Calculated properties

## Al6Sb4Te3 (space group Imm2), (110) face
r²SCAN+rVV10 results
ionization energy: 5.52 eV

## ZrSe3 (space group P21/m), (001) face
r²SCAN+rVV10 results
ionization energy: 5.63 eV

## Sb2O3 (space group Pccn), (110) surface
r²SCAN+rVV10 results
ionization energy: 5.38 eV

## Hg3NiO5 (space group C2/c), (010) face, no spin
r²SCAN+U results
ionization energy: 5.39 eV

## Tl2Sb2O(PO4)2 (space group P21/c), (010) face
r²SCAN results
ionization energy: 5.86 eV

## Ba2HfTiO6 (space group Fm-3m), (100) face
r²SCAN results
ionization energy: 4.02 eV

## Sb2TeS2 (space group Pnma), (100) face
r²SCAN+rVV10 results
ionization energy: 5.45 eV

## WO3 (space group P63), (11-20) face
r²SCAN+U results
ionization energy: 8.44 eV

## Cs4Zn7Sn6Sb10 (space group R3c), (11-20) surface
r²SCAN results
ionization energy: 3.86 eV

## Bi8SiF6 (space group C2/c), (010) face
r²SCAN results
ionization energy: 4.48 eV

## BiAl2S4 (space group P4/nnc), (100) face
r²SCAN+rVV10 results
ionization energy: 6.59 eV

## Hf2ON2 (space group P-3c1), (01-12) surface
r²SCAN results
ionization energy: 4.43 eV

## Ga2Al2Sb3As (space group P-4m2), (114) surface
r²SCAN results
ionization energy: 4.98 eV

## Te4S (space group C2), (10-2) face
r²SCAN+rVV10 results
ionization energy: 5.00 eV

## CuHg2CdGaTe5 (space group C2221), (010) surface
r²SCAN+rVV10 results
ionization energy: 4.93 eV

## CuP2 (space group P21/c), (100) face
r²SCAN results
ionization energy: 4.23 eV